With r2SCAN molecular dynamics, we obtain for one impact of a neutral 12 eV He atom on bare Si(100), with buckled dimers (p(2×2)) (incident along the normal, aimed at a point 0.1 Å from the middle of the widest gap between the top atoms, on a line that passes 2.00 Å from Si 1.4 Å below the top and 0.10 Å from Si 2.7 Å below the top, slab at 0 K, depths below the host's highest atom, negative above it) (remark: one trajectory, not a mean) a kinetic energy of the slab (at 0.5 fs) of 0.00 eV, a kinetic energy of the slab (at 3.3 fs) of 0.00 eV, a kinetic energy of the slab (at 6 fs) of 0.00 eV, a kinetic energy of the slab (at 9 fs) of 0.03 eV, a kinetic energy of the slab (at 13.5 fs) of 1.14 eV and a kinetic energy of the slab (at 14.9 fs) of 2.21 eV.